Simulation summary

According to r²SCAN, tetragonal LaRhIrGa2 (space group P4/nmm, No. 129) has a heat of formation of -0.86 eV/atom.